First-principles data

Task: estimate the r²SCAN result for the Ga–Se complex (Ga$_\text{As}$–Se$_\text{As}$) in GaAs (gallium monoarsenide) (charge state -1) (remark: such values missed their lab check, which had only other elements; one k-point can split like atoms by about 0.3 eV).
Answer: initial-state Ga 2p binding-energy shift from the perfect crystal (one atom 1.5 Å from the defect's centre) -0.64 eV, initial-state Ga 2p binding-energy shift from the perfect crystal (one atom 2.0 Å from the defect's centre) -2.33 eV, initial-state Ga 2p binding-energy shift from the perfect crystal (mean over 2 atoms 3.1 Å from the defect's centre) -1.01 eV, initial-state Ga 2p binding-energy shift from the perfect crystal (mean over 2 atoms 3.2 Å from the defect's centre) 0.21 eV, initial-state Ga 2p binding-energy shift from the perfect crystal (one atom 4.2 Å from the defect's centre) -0.99 eV and initial-state Ga 2p binding-energy shift from the perfect crystal (one atom 4.3 Å from the defect's centre) 0.21 eV